{"formula": "the gas-phase dissociative ionization e⁻ + SiH3OO → O2 + SiH3⁺ + 2 e⁻", "case": "parent molecule: silylperoxyl radical", "xc": "B2GP-PLYP-D3(BJ)//ωB97X-D3(BJ)", "remark": "not checked against measurements", "thermochemical threshold energy at 0 K [eV]": 9.99}
{"formula": "the gas-phase dissociative ionization e⁻ + MoO(NMe2)2 → Mo(NMe2)2⁺ + O + 2 e⁻", "xc": "PBE0-D3(BJ)//ωB97X-D3(BJ)", "remark": "not checked against measurements", "thermochemical threshold energy at 0 K [eV]": 12.20}